Simulation summary

r2SCAN run on rhodium indium telluride (Rh3In6Te) (Fmm2, no. 42) finished: net moment = 0.00 μB per atom
r2SCAN run on intermetallic VNi3 (P63/mmc, no. 194) finished: density = 8.65 g/cm³, energy above competing phases = 18 meV/atom, cohesive energy = 4.86 eV/atom, states at Fermi level = 0.55 per eV per atom
r2SCAN+rVV10 run on Y2LiKGe2S6 (R-3, no. 148) finished: energy of formation = -1.42 eV per atom
r2SCAN run on intermetallic ScRh5 (Cmmm, no. 65) finished: shear modulus = 113 GPa, Young's modulus = 289 GPa
HSE06 run on InScBi2Y4S12 (C2/c, no. 15) finished: net moment = 0.00 μB per atom
r2SCAN+rVV10 run on intermetallic BaSrBi6 (P4/mmm, no. 123) finished: volume = 32.6 Å³ per atom
r2SCAN run on potassium tin oxide (K2Sn3O7) (Pnma, no. 62) finished: density = 5.37 g/cm³, energy above competing phases = -61 meV/atom, cohesive energy = 4.50 eV/atom
r2SCAN run on manganese nitride (Mn3N4) (Pnma, no. 62), (201) face finished: surface energy = 1.85 J/m²
r2SCAN+U run on barium lead cadmium fluoride (BaPbCdF6) (P3m1, no. 156) finished: bulk modulus = 73 GPa
HSE06 run on AlGaZnLi2S5 (P21, no. 4) finished: computed least direct gap = 4.10 eV
the study of adsorption in HSE06 (starting from r2SCAN's structures) run on CuAg5 (P-62m), (11-21) surface (remark: on one of two sides that nearly tie) finished: adsorption energy of H by HSE06 = 0.03 eV, adsorption energy of H less that of CO by HSE06 = 0.62 eV
r2SCAN run on PbO (R-3), (02-21) surface finished: surface energy = 0.24 J/m²